{"compound": "In-Ga-O in the amorphous phase (In:Ga at. ratio 3:1)", "system": "O atom (bonded to 3 In; 2.71 Å from the defect) at an O vacancy (charge 0; the missing O was bonded to 4 In; nearest metals In at 1.7 Å, In at 2.2 Å, In at 2.4 Å, In at 2.8 Å and In at 3.3 Å)", "method": "DFT (r2SCAN)", "remark": "not checked against measurements; a learned potential made the glass; it may ionize in a larger cell; with the core hole its sign may differ", "initial-state O 1s core-level shift (CLS) from the mean O binding energy in the defect-free film [eV]": -0.26, "initial-state O 1s core-level shift (CLS) from the same atom's binding energy in the pristine structure [eV]": 0.19}